Simulation summary

r2SCAN meta-GGA predicts that L21 Co2FeAl has a phonon frequency ω of the mode with the highest Raman intensity of 260 cm-1.